{"compound": "ZrC", "space_group": "No. 186", "system": "biaxial ε∥ = -2%, (0001) plane", "method": "GGA-PBEsol", "electron effective mass [mₑ]": 0.35}
{"compound": "Sr₃Mn₂O₈", "space_group": "No. 166", "method": "PET-OMat-S (machine-learned potential)", "c44 [GPa]": 28.75, "Poisson's ratio (Voigt–Reuss–Hill average)": 0.319, "longitudinal sound velocity vl (polycrystalline) [km/s]": 5.195, "transverse sound velocity vt of the polycrystalline aggregate [km/s]": 2.678, "θD from elastic constants [K]": 368.3}
{"compound": "CuGaTe2", "space_group": "C2/m", "method": "GGA-PBE", "remark": "doubtful: it relaxed to a cell whose proportions differ from the given one's by over 8%", "DOS within ~0.2 eV of EF [states/eV per atom]": 0.628, "mean Fermi speed [10⁵ m/s]": 6.618}
{"compound": "SiGe", "space_group": "No. 53", "system": "biaxial ε∥ = -2%, (001) plane", "method": "Tersoff (force field)", "frequency of the lowest Γ-point optical mode (negative values denote imaginary frequencies) [cm⁻¹]": 119.3}
{"compound": "rock-salt LiCl", "space_group": "Fm-3m", "system": "-2% biaxial strain in the (001) plane", "experimental value": "unstrained LiCl (Fm-3m): electronic permittivity 2.78, refractive index 1.662 (at 589 nm, 298 K)", "method": "r²SCAN", "frequency of the lowest Γ-point optical mode (negative values denote imaginary frequencies) [cm⁻¹]": 147.3, "mean high-frequency relative permittivity": 2.858, "long-wavelength refractive index n∞ averaged over polarisation directions": 1.690, "signed birefringence (nε − nω)": 0.005}
{"compound": "PtCuIr", "space_group": "No. 216", "method": "GGA-PBE", "volume [A^3/atom]": 16}
{"compound": "Zn₃S₂Te", "space_group": "No. 119", "method": "DFT-LDA", "calculated direct band gap [eV]": 1.344}
{"compound": "ScYN2", "space_group": "P3m1", "method": "GGA-PBE", "mean high-frequency relative permittivity": 7.091, "long-wavelength refractive index n∞ averaged over polarisation directions": 2.663}
{"compound": "CdZnO2", "space_group": "P4/mmm", "method": "GGA-PBE", "E_f [eV/atom]": -1.0}
{"compound": "TaRe₃S₄Te₄", "space_group": "No. 160", "method": "DFT-LDA", "volume [A^3/atom]": 21}
{"compound": "Cs₂Nb₂I₃Br₃", "space_group": "No. 38", "system": "biaxial ε∥ = +0.5%, (001) plane", "method": "GGA-PBEsol", "calculated electronic band gap [eV]": 0.7}
{"compound": "FeSi-type OsSi", "space_group": "No. 198", "method": "AM05", "bulk modulus K [GPa]": 242}
{"compound": "HfWO4", "space_group": "P4/mmm", "method": "revTPSS", "remark": "doubtful: it includes the strain energy of another functional's geometry", "E_f [eV/atom]": -2.4}
{"compound": "MgZnSe₂", "space_group": "No. 8", "method": "r²SCAN", "directionally averaged hole effective mass (harmonic mean) [mₑ]": 0.456}
{"compound": "Ga₅AlAs₃Sb₃", "space_group": "No. 146", "method": "GGA-PBE", "volume [A^3/atom]": 27}
{"compound": "Sn₃Si", "space_group": "No. 115", "method": "r²SCAN", "E_f [eV/atom]": 0.1}
{"compound": "MoWS4", "system": "sheet", "method": "r²SCAN", "conduction band minimum below the vacuum level [eV]": 4.3}
{"compound": "InAlGa₂O₆", "space_group": "No. 146", "system": "uniaxially strained by +3% along [11̄00]", "method": "GGA-PBE", "lattice constant c [Å]": 13.75, "theoretical density [g/cm3]": 5.894, "mean NN distance [Å]": 1.954, "minimum distance from In to its nearest neighbors [Å]": 2.102, "first-shell In bond distance (max.) [Å]": 2.342}
{"compound": "Ni₄SiGe₃", "space_group": "No. 31", "system": "uniaxially strained by +1.5% along [001]", "method": "DFT-LDA", "volume [A^3/atom]": 12}
{"compound": "AuSbTe₂O₈", "space_group": "No. 3", "system": "constrained to the AuSbW₂O₈ lattice", "method": "GGA-PBEsol", "remark": "doubtful: the gap is so narrow that the bands may be crossed or inverted", "calculated electronic band gap [eV]": 0.1}
{"compound": "ReO3-type AlF₃", "system": "biaxial ε∥ = +0.75%, (111) plane", "method": "GGA-PBEsol", "strain energy [meV per atom]": 0.606, "average in-plane stress (tensile positive) [GPa]": 1.536}
{"compound": "HfGeO₄", "space_group": "No. 119", "method": "CHGNet 0.3.0 (machine-learned potential)", "remark": "without LO-TO splitting", "highest-frequency Γ mode without LO–TO splitting [cm⁻¹]": 669}
{"compound": "MgZn₃O₄", "space_group": "No. 8", "system": "biaxial ε∥ = -1.2%, (100) plane", "method": "GGA-PBEsol", "strain energy [meV per atom]": 2.251, "average in-plane stress (tensile positive) [GPa]": -2.545}
{"compound": "orthorhombic Sb₂O₃", "space_group": "No. 56", "system": "biaxial ε∥ = +3%, (001) plane", "method": "GGA-PBEsol", "electron effective mass [mₑ]": 0.54}